Q: What does ωB97M-V//r2SCAN+rVV10 with a CCSD(T) cluster correction give for the reaction Cl* + H* → HCl(g) (recombinative desorption) with one atom from each of two neighbouring top atoms that aren't dimerised (SiH-Cl and GeH-H) on otherwise H-terminated Si(001)-(2×1) (A = 2.36 nm² per surface cell) (remark: r2SCAN+rVV10 missed its lab check on barriers; a lower path may exist)?
A: The barrier height is 2.26 eV and the backward barrier from the adsorbed products is 1.63 eV.

Task: estimate the r2SCAN ΔSCF on r2SCAN+rVV10 geometries result for a C atom (in C7H13HfN2; bonded to 3 H and N; one of 2 alike) of the adsorbed product of the step N-Hf(C5H5)(NMe2)2* + NH3 → N-Hf(C5H5)(NH2)(NMe2)* + HNMe2 (earlier: HfCp(NMe2)3 binds at N-H and loses NMe2 as HNMe2) on β-Si3N4(0001) with 6.0 NH2 and 6.0 NH per nm² (coverage 0.67 per nm²) (remark: its lab check passed, but had no case like this; the product may have lower forms).
Answer: EB(C 1s) (adsorbate-free surface E_vac = 0, calibrated to one experimental line) 289.72 eV

Task: estimate the PBEsol result for bcc cesium (relaxed using the r2SCAN functional).
Answer: ρλ at constant λ 31.3 ×10⁻¹⁶ Ω m²

Task: estimate the transition-state theory on ωB97M-V//r2SCAN+rVV10 result for 2,2,6,6-tetramethyl-3,5-heptanedione (enol) adsorbed on OH-terminated amorphous SiO2 (4.1 OH nm⁻²) (at a gas pressure of 10 Pa, in a 1.45 nm² simulation cell) (remark: not checked against measurements; one patch of a glass that a learned potential made; the slab has a lower form).
Answer: common logarithm of the fraction of sites occupied by the intact molecule at equilibrium at 250 °C, disregarding reactions -2.7

Task: estimate the one-shot HSE06 on r2SCAN+rVV10 orbitals and geometries result for a free-standing (001) film of 8 cation layers cut from polar orthorhombic (Pca21) Hf0.5Zr0.5O2 (polar axis c, Hf and Zr in alternate planes, 1×2 cell, with 1 × (O²⁻ added on the positive face and O²⁻ taken off on the negative face) per 53 Å² cell) (remark: not checked against measurements).
Answer: surface energy (mean of both faces) 1.83 J m-2, ΔE_tot w.r.t. the bulk P21/c phase 444.9 meV per cation and total energy of the corresponding bulk phase relative to the bulk m-phase (P21/c) 66.7 meV per cation

Q: What does r2SCAN+rVV10//rev-vdW-DF2 give for HCN adsorbed on Si-terminated TiSi(210) (axes b < c < a) (remark: the same calculation in rev-vdW-DF2 missed its lab check)?
A: The adsorption energy ΔE_ads (exothermic negative) is -1.92 eV and the formation energy relative to CH4(g), NH3(g) and H2(g) is 1.66 eV.

Q: What does harmonic transition-state theory on RPBE//rev-vdW-DF2 give for the reaction MoI2* + H* → MoI* + HI* on Mo(110) (remark: a bond is so stretched that an adsorbate may be little more than its pieces; no saddle, and the path may rise further)?
A: The log₁₀(k1/s⁻¹), forward step, per site with θ = 1 for each adsorbed reactant, T = 200 °C is -10.5, the log₁₀(k1/s⁻¹), forward step, per site with θ = 1 for each adsorbed reactant, T = 300 °C is -6.2 and the log₁₀(k1/s⁻¹), forward step, per site with θ = 1 for each adsorbed reactant, T = 400 °C is -3.2.

Task: estimate the LAK on r2SCAN geometries result for an O atom (bonded to 3 In and 1 Zn; 3.76 Å from the defect) at an O vacancy holding one H (charge -1; as H on metal; the missing O was bonded to 3 In and 1 Zn; nearest metals In at 1.7 Å, Zn at 2.0 Å, In at 2.5 Å, In at 2.7 Å and In at 2.8 Å) in amorphous InGaZnO4 of low density (5.53 g/cm³) (remark: such values missed their lab check; a learned potential made the glass; it may ionize in a larger cell; metals trap two of the electrons, and in HSE06 such forms are almost never as stable as charge +1).
Answer: ¹⁷O quadrupolar coupling constant C_Q -2.13 MHz

Q: What does r2SCAN-D4/SMD//B3LYP-D4 with 12 explicit outer waters give for the aqueous half-reaction [Co(OH)4(H2O)2]⁻ + H⁺ + e⁻ ⇌ [Co(OH)3(H2O)2]⁻ + H2O (remark: the method's mean absolute error on like measurements is 0.30 V)?
A: The standard potential E° vs. SHE is 0.66 V.

Q: What does HSE06 (partly with r2SCAN force constants) + T-matrix and Boltzmann transport give for the O(i) defect in wurtzite aluminum nitride in P63mc, #186 (charge state 0, 1×10²⁰ defects per cm³) (remark: the same calculation in r2SCAN missed its lab check)?
A: The 300 K lattice thermal conductivity k⊥c is 195 W/mK and the κph(300 K) along c is 175 W/mK.

Task: estimate the r²SCAN result for w-AlN:Gd with Gd at 33.3% of cation sites (0 GPa, Al32Gd16N48 quasirandom supercell, single configuration) (remark: not checked against measurements).
Answer: a lattice parameter 3.356 Å and cell length c 5.248 Å

Task: estimate the r²SCAN result for wurtzite-type AlN with zinc substituted on 4.17% and germanium on 4.17% of the cation sites (0 GPa, Al44Zn2Ge2N48 quasirandom supercell, single configuration) (remark: the same calculation in r2SCAN+rVV10 missed its lab check).
Answer: kt^2 5.7 %

Task: estimate the r2SCAN+rVV10 result for rearranged bare monoclinic HfO2(001) after adsorption of 8.5 HCl/nm² (surface area of 1.05 nm² per cell) (remark: a rebuilt layer, which a real surface needn't reach).
Answer: ΔV_vac relative to the unmodified surface, referenced to the bulk-like potential in the slab interior 1.09 eV

Q: What does PBEsol on HSE06 geometries give for the Si(In)–O(i) complex in c-indium oxide (charge 0, spin 1/2, on the In site with 6 O at a mean 2.19 Å, about C1 symmetry, nucleus: In with 7 O at 2.09 to 2.47 Å, 2.09 Å from the atom with the most spin) (remark: this charge is never the stable one; the isotropic part lacks core polarization)?
A: The isotropic part of the ¹¹⁵In hyperfine interaction is -73.4 MHz and the axial hyperfine parameter b for indium-115 (with A∥ = a + 2b) is -1.08 MHz.

Task: estimate the r²SCAN result for indium phosphide in F-43m, #216 (relaxed [111] tensile loading at a fixed hydrostatic pressure of 4 GPa, with the pressurized crystal as the stress and strain reference).
Answer: volume change at 15% tensile strain 8.4 %

Q: What does scalar-relativistic Hartree-Fock give for an isolated pair of neutral S and Pt atoms (lowest electronic state found, relative to the separate atoms) (remark: not checked against measurements)?
A: The E_int at R = 0.7 Å is 573.3 eV, the E_int at R = 0.8 Å is 350.2 eV and the E_int at R = 0.9 Å is 213.4 eV.

Q: What does LAK on r2SCAN geometries give for an O atom (bonded to 1 In and 2 Ga; 3.25 Å from the defect) at interstitial H (charge -1; as a hydroxyl; nearest metals In at 2.6 Å, In at 2.7 Å, Ga at 2.9 Å, Ga at 3.0 Å and Ga at 3.2 Å) in amorphous In-Ga oxide (In:Ga = 1:2) (remark: such values missed their lab check; a learned potential made the glass; metals trap two of the electrons, and in HSE06 such forms are almost never as stable as charge +1; includes a lasting rearrangement of the glass)?
A: The ¹⁷O quadrupolar coupling constant C_Q is 3.12 MHz.

Task: estimate the r2SCAN+rVV10 result for the reaction Ge-H* + Hf(NEtMe)4 → Ge-Hf(NEtMe)3* + HNEtMe (ligand exchange on a hydrogen-ended surface) on Ge(100)-(2×1), with one H on each dimer atom (1.28 nm² cell).
Answer: ZPE correction to the activation barrier, relative to the adsorbed state -0.03 eV, zero-point energy correction to the transition-state energy relative to the separated reactants -0.02 eV, ΔE_ZPE of adsorption, prior to reaction 0.01 eV and ZPE correction to the reaction energy, separated reactants → separated products 0.14 eV

Q: What does optB88-vdW//r2SCAN+rVV10 give for the reaction [C4H10O3P]* + Mo(PhEt)2 → [C4H10O3P]Mo(PhEt)* + PhEt (Mo(PhEt)2 = bis(ethylbenzene)molybdenum) at a full inhibitor layer of butylphosphonic acid (bound by BuPO3H2 + OH* → PC4H10O3* + H2O; 5.4 per nm²), less one molecule per cell, on amorphous Al2O3 with 7.2 OH per nm² (1.11 nm² cell) (remark: not checked against measurements; from a constrained structure, not a true saddle; one patch of a glass that a learned potential made; the products lie above the transition state; the reference layer relaxed to a lower form; the slab has a lower form)?
A: The saddle-point energy relative to the isolated reactants is 1.37 eV.

Q: What does RPBE//r2SCAN+rVV10 give for the etch step *TaCl3 + *Cl → TaCl4(g) (the Ta is an adatom, and takes Cl from the terrace) on Ta(110) with a terrace Cl density of 4.9 per nm² (surface area of 1.23 nm² per cell) (remark: not checked against measurements; a higher saddle may lie on the way)?
A: The activation energy barrier is 0.47 eV.

Q: What does harmonic transition-state theory on RPBE//rev-vdW-DF2 give for the reaction SiFI2* → SiFI* + I* on Si-terminated CoSi2(111)?
A: The decadic logarithm of the forward rate coefficient in s⁻¹ at 200 °C is 11.7, the decadic logarithm of the forward rate coefficient in s⁻¹ at 300 °C is 11.8, the decadic logarithm of the forward rate coefficient in s⁻¹ at 400 °C is 11.9 and the log10 of the reverse reaction rate per site in s⁻¹ at unit coverages and 300 °C is 8.7.

Q: What does harmonic transition-state theory on r2SCAN+rVV10//rev-vdW-DF2 give for CH3OH(ads) → CH3O(ads) + H(ads) on NiAl(110) with mixed Al/Ni termination (remark: the same calculation in rev-vdW-DF2 missed its lab check on barriers)?
A: The decadic logarithm of the forward rate coefficient in s⁻¹ at 200 °C is 8.2, the decadic logarithm of the forward rate coefficient in s⁻¹ at 300 °C is 8.9, the decadic logarithm of the forward rate coefficient in s⁻¹ at 400 °C is 9.4, the log10 of the reverse reaction rate per site in s⁻¹ at unit coverages and 300 °C is 2.5 and the log10 of the fraction of gas-phase collisions with the surface that lead to reaction at 300 °C is -0.5.

Task: estimate the B2GP-PLYP-D3(BJ)//ωB97X-D3(BJ) result for the dissociation of an isolated NbOBr molecule into NbBr and O⁻ upon capture of a free electron (remark: not checked against measurements).
Answer: 0 K thermochemical threshold energy 6.34 eV

Task: estimate the a collision-limit estimate on r2SCAN-D4//PBE0-D3(BJ) result for the gas-phase reaction SeMe(hmds) → SeMe + hmds (hmds: bis(trimethylsilyl)amido) (remark: not checked against measurements).
Answer: maximum possible log10 k∞ at 200 °C, k∞ in s⁻¹ -6.1, maximum possible log10 k∞ at 300 °C, k∞ in s⁻¹ -1.6 and maximum possible log10 k∞ at 400 °C, k∞ in s⁻¹ 1.5